Computed values

## Tm2PbTe (I41/amd)
r2SCAN+rVV10 results
remark: 4f moments left out
net magnetic moment: 0.00 μB/atom

## Zn3TeS2 (Cmc21)
HSE06 results
computed band gap: 2.99 eV

## Sr₂Ca₂In₂N (strontium calcium indium nitride) (I4₁/amd, No. 141), (103) surface plane
r2SCAN results
work function: 2.66 eV

## Ca₃UO₆ (calcium uranium oxide) (R3̄, No. 148), ion: Cu, by: interstitial, directions: 1
a search for hops corrected in HSE06 (with a learned potential, which alone relaxed some or all structures) results
migration barrier for interstitial Cu along the easiest path, by HSE06: 0.723 eV

## InTeS (P2₁/c, No. 14)
r2SCAN results
electronic permittivity by r2SCAN: 11.01

## ReAl₁₂Sr₇O₂₄Se₂ (R3m, No. 160)
r2SCAN results
formation energy: -3.04 eV/atom

## PtK₂As₂Se₆ (P3̄, No. 147)
r2SCAN+rVV10 results
bulk modulus: 34 GPa

## BaSiO3 (R-3m), Zn on Si's site
the study of a defect (r2SCAN, against HSE06's band edges, with one trapped carrier's self-interaction removed) results
defect's formation energy in mid-gap, under the growth that favours it: -2.38 eV

## InBr (indium bromide) (Cmcm, No. 63), (001) surface plane
r2SCAN+rVV10 results
surface energy: 0.26 J/m2

## LiPr₂C₂N₄F₃ (C2/c, No. 15)
HSE06 results
remark: 4f levels left out
computed band gap: 4.97 eV

## Mn₃Co₄Ge (manganese cobalt germanide) (R3̄m, No. 166)
r2SCAN results
root-mean-square Fermi velocity: 2.39 10⁵ m/s
plasma frequency along a: 2.90 eV
plasma frequency along b: 2.90 eV
plasma frequency along c: 2.37 eV

## Bi₂O₂S (Pnnm, No. 58)
the study of doping limits (r2SCAN, against HSE06's band edges) results
n-type doping limit below the conduction-band bottom: -0.36 eV
p-type doping limit above the valence-band top: 0.85 eV